Simulation summary

Compound, System, Functional, Remark, Result
α-cristobalite SiO₂(101) surface with 4.9 single silanol groups per nm², "O atom (in C2F3O2; bonded to C, and to Si of the surface) of the adsorbed product of the step OH* + CF3COOH → O2CCF3* + H2O, coverage 0.61 × 10¹⁴ cm⁻²", r2SCAN on r2SCAN+rVV10 geometries, the product may have lower forms, "Q_Bader of O (ground state) -1.37 e; final-state Bader charge of O, including the core-hole charge -0.78 e; ΔN_Bader of the adsorbate (core-hole state minus ground state, overestimates charge transfer) 0.14"
monoclinic HfO₂, "(Al_Hf + Sn_Hf) complex, defect charge of -1", r2SCAN meta-GGA, -, QTAIM charge of a single O atom 0.7 Å away from the defect centre -1.40 e; QTAIM charge of a single O atom 2.2 Å away from the defect centre -1.37 e; QTAIM charge of a single O atom 2.3 Å away from the defect centre -1.39 e; QTAIM charge of a single O atom 2.4 Å away from the defect centre -1.33 e; QTAIM charge of a single Hf atom 2.8 Å away from the defect centre 2.63 e; average partial charge from Bader analysis of 2 oxygen atoms 2.9 Å away from the defect center -1.31 e